Computed values

crystal, symmetry, functional, mean atomic volume [Å³/atom]
LuGaAl2O6, Cm, DFT (PBEsol), 11